Calculated properties

Calculations on PH₃ on hydroxylated wz-ZnO(0001) with 5.6 nm⁻² bridging OH (intact molecule, surface coverage 0.92 nm^-2) with r²SCAN+rVV10 (remark: the slab has an unscreened polarization field; a bond of the surface opens) yield a shortest interfacial P-Zn bond, adsorbate P to substrate Zn of 2.44 angstrom and a largest adsorption-induced change in P-H bond length of -0.014 angstrom.